DFT results

ZrAs [R3m, no. 160] by r2SCAN meta-GGA => volume-normalised absorption cross-section of a small spherical particle in water over 400–700 nm 13 μm²/μm³, volume-normalised absorption cross-section of a small spherical particle in water over 700–1350 nm 5.3 μm²/μm³
SeIBr [Cm, no. 8] by r2SCAN+rVV10 => effective mass of electrons 0.57 m_0
Ni(N2H5)2(SO4)2 [P-1, no. 2] by r2SCAN+U+rVV10 => slope of Eg versus pressure -16.1 meV/GPa, theoretical volume deformation potential of the band gap aV 0.80 eV, theoretical volume deformation potential of the minimum direct band gap 0.69 eV, fractional change in magnetic moment per fractional change in volume 0.00, B 49.5 GPa
Ba6Cu3N5 [P42mc] by r2SCAN meta-GGA => effective hole mass parallel to the ab plane 3.0 m_0, m*h,∥c 1.7 m_0
ordered ScTe0.5Se0.5 [R-3m, no. 166] by r2SCAN meta-GGA => density of states at the Fermi level with spin-orbit coupling 0.56 per eV per atom
SrPdZn2Ge [Imm2, no. 44] by r2SCAN meta-GGA => Pd 4d PDOS per atom integrated over occupied states 9.5, centre of gravity of the occupied Pd 4d states with respect to the Fermi energy -3.10 eV, Zn 3d PDOS per atom integrated over occupied states 10, centre of gravity of the occupied Zn 3d states with respect to the Fermi energy -7.45 eV, Ge 4s PDOS per atom integrated over occupied states 1.7, centre of gravity of the occupied Ge 4s states with respect to the Fermi energy -8.65 eV
BaSn2VF8 [P-1, no. 2] by r2SCAN+U => volume per atom 16 Å3/atom
RhPdGe [Pnma, no. 62] by r2SCAN meta-GGA => average interband ε₂ between 800 and 2500 nm 35